Computed values

| formula | symmetry | case | functional | result |
|---|---|---|---|---|
| Ni6GaBi | Pmm2 | +4.5% (010) biaxial strain | GGA-PBE | maximum first-shell Ni–neighbour separation r_max 2.924 Å; (010) out-of-plane strain -3.695 % |
| PtNiSi2 | Pmn2_1 | +1.5% [010] uniaxial strain | GGA-PBEsol | maximum first-shell Ni–neighbour separation r_max 2.827 Å; mean ε_trans -0.499 % |
| Fe2Co3Ni | Cm | +0.75% (100) biaxial strain | GGA-PBE | maximum first-shell Ni–neighbour separation r_max 2.847 Å; (100) out-of-plane strain -0.668 % |
| Pt2NiCu3 | Cm | -1% (001) biaxial strain | GGA-PBEsol | maximum first-shell Ni–neighbour separation r_max 2.817 Å; (001) out-of-plane strain 0.792 % |
| NiPt | P2 | -1.6% [001] uniaxial strain | GGA-PBE | maximum first-shell Ni–neighbour separation r_max 2.791 Å; mean ε_trans 0.509 % |
| CoNiSi2 | Pmc2_1 | P = 6 GPa | GGA-PBE | maximum first-shell Ni–neighbour separation r_max 2.705 Å; ΔV/V -3.127 % |
| FePtNi2 | Pmmm | +1.6% (001) biaxial strain | GGA-PBEsol | maximum first-shell Ni–neighbour separation r_max 2.705 Å; (001) out-of-plane strain -1.454 % |
| NiCu5 | C2/m | -1.5% biaxial strain in the (001) plane | GGA-PBEsol | maximum first-shell Ni–neighbour separation r_max 2.522 Å; (001) out-of-plane strain 1.073 % |
| NiAuSn8 | C222 | -2.25% [010] uniaxial strain | GGA-PBEsol | maximum first-shell Ni–neighbour separation r_max 2.702 Å; mean ε_trans 0.571 % |
| CoPdNi2 | Pmm2 | - | GGA-PBEsol | maximum first-shell Ni–neighbour separation r_max 2.653 Å |
| PtNiGeSi | Pmn21 | +0.8% biaxial strain in the (100) plane | GGA-PBE | maximum first-shell Ni–neighbour separation r_max 2.968 Å; (100) out-of-plane strain -0.962 % |
| CoNiF4 | P2_1/c | -0.75% [010] uniaxial strain | GGA-PBEsol | maximum first-shell Ni–neighbour separation r_max 1.999 Å; mean ε_trans 0.317 % |
| Co3Pd2Ni3 | Pm | -1% biaxial strain in the (001) plane | GGA-PBE | maximum first-shell Ni–neighbour separation r_max 2.655 Å; (001) out-of-plane strain 0.761 % |
| MnFe2Ni9 | Cmmm | +3% (100) biaxial strain | GGA-PBEsol | maximum first-shell Ni–neighbour separation r_max 2.592 Å; (100) out-of-plane strain -1.737 % |
| MnFePdNi5 | Amm2 | -3% (001) biaxial strain | GGA-PBE | maximum first-shell Ni–neighbour separation r_max 2.677 Å; (001) out-of-plane strain 3.280 % |
| MnP-type nickel monosilicide | - | +0.8% (001) biaxial strain | GGA-PBE | maximum first-shell Ni–neighbour separation r_max 2.706 Å; (001) out-of-plane strain -0.836 % |